Calculated properties

compound  symmetry  system  theory  ionization potential [eV]
Li2Ba2ZrS5 (010)  #12  t_film = 8.0 Å  optB88-vdW  5.1